First-principles data

Task: estimate the r2SCAN+rVV10 result for a free-standing (210) slab of antipolar orthorhombic (Pbca) HfO$_2$ with 8 cation layers (planes indexed using lattice constants 10.0, 5.2, 5.0 Å, after adsorption of 6 H$_2$O on each face of the 73 Å² cell) (remark: this method missed its lab check).
Answer: surface formation energy (mean of both faces, relative to the crystal and free H2O at 0 K) -0.29 J/m² and ΔE$_{ads}$ per H$_2$O vs. the bare slab (exothermic if negative) -1.778 eV

Q: What does HSE06 on r2SCAN+rVV10 geometries give for c-CeO$_2$(100) (fluorite, Fm-3m, free-standing slab, 6 cation layers) (clean film held at -2% biaxial lattice strain) (remark: not checked against measurements)?
A: The surface formation energy (mean of both faces, relative to the equally strained crystal) is 1.53 J/m², the energy relative to the bulk cubic (fluorite, Fm-3m) phase without strain is 472.3 meV per cation, the energy of the equally strained crystal that it was cut from relative to the bulk cubic (fluorite, Fm-3m) phase without strain is 20.7 meV per cation and the vacuum-level difference ΔE$_{vac}$ between the two sides (absolute value) is 0.00 eV.

Q: What does PBEsol on r2SCAN+rVV10 geometries give for a free-standing (211) film of 5 cation layers cut from antipolar orthorhombic (Pbca) ZrO2 (indexed on a 10.1 × 5.3 × 5.1 Å cell, with 4 × (O replaced by 2 F) on each face per 91 Å² cell) (remark: not checked against measurements)?
A: The surface formation energy (mean of both faces, relative to the crystal and free HF and H2O at 0 K) is -0.19 J/m², the E$_{rel}$ w.r.t. bulk monoclinic P21/c, HF(g) and H$_2$O(g) at 0 K is -13.6 meV per cation, the bulk energy of the parent phase with respect to monoclinic P21/c bulk is 41.0 meV per cation, the ΔE$_{rxn}$ per O exchanged for 2 F (clean-slab reference, HF consumed, H$_2$O formed, negative if favored) is -1.968 eV and the vacuum-level difference ΔE$_{vac}$ between the two sides (absolute value) is 0.00 eV.

Q: What does LDA on r2SCAN+rVV10 geometries give for a freestanding Hf$_{0.5}$Zr$_{0.5}$O$_2$ membrane with (100) faces and 8 cation layers, derived from the tetragonal P42/nmc polymorph (indices based on a 3.6 × 3.6 × 5.2 Å unit cell, layered Hf/Zr ordering, 3 adsorbed HCl per face, 37 Å² surface cell) (remark: not checked against measurements)?
A: The surface formation energy (mean of both faces, relative to the crystal and free HCl at 0 K) is -0.69 J/m², the E$_{rel}$ w.r.t. monoclinic P21/c bulk and HCl(g) at 0 K is -115.3 meV per cation and the bulk energy of the parent phase with respect to monoclinic P21/c bulk is 84.5 meV per cation.

Q: What does PBEsol on r2SCAN+rVV10 geometries give for a free-standing (100)-cut membrane of rutile-structured GeO$_2$ (P42/mnm) comprising 6 cationic layers (2×2 in-plane cell, uptake of 3 HF per face per 51 Å²) (remark: not checked against measurements)?
A: The surface formation energy (mean of both faces, relative to the crystal and free HF at 0 K) is -0.12 J/m², the E$_{rel}$ (refs. bulk P42/mnm rutile and free HF, 0 K) is -31.5 meV per cation and the ΔE$_{ads}$ per HF vs. the bare slab (exothermic if negative) is -1.216 eV.

Q: What does one-shot HSE06 on r2SCAN+rVV10 orbitals and geometries give for a free-standing La$_2$O$_3$ (10-11) thin film of 6 cation layers (hexagonal, P-3m1) (2×1 slab with H$_2$O adsorbed on both sides, 3 per 55 Å² on each, indexed to a 3.9 × 3.9 × 6.1 Å cell) (remark: the same calculation in r2SCAN+rVV10 missed its lab check)?
A: The surface formation energy (mean of both faces, relative to the crystal and free H2O at 0 K) is -0.41 J/m² and the ΔE$_{ads}$ per H$_2$O vs. the bare slab (exothermic if negative) is -1.835 eV.

Q: What does r2SCAN+rVV10 give for a free-standing (210) film of 4 cation layers cut from brookite (Pbca) TiO2 (indexed on a 9.2 × 5.4 × 5.1 Å cell, with 7 H2O taken up on each face per 73 Å² cell) (remark: this method missed its lab check)?
A: The surface formation energy (mean of both faces, relative to the crystal and free H2O at 0 K) is -0.55 J/m² and the ΔE$_{ads}$ per H$_2$O vs. the bare slab (exothermic if negative) is -1.079 eV.

Q: What does r2SCAN+rVV10 on rescaled PBEsol geometries give for the (501) nickel surface in Fm-3m (vicinal to (100), no surface reconstruction) (remark: not checked against measurements)?
A: The surface formation energy is 2.99 J/m².
In the lab, Ni (Fm-3m) shows a mean surface energy of 2.28 J/m².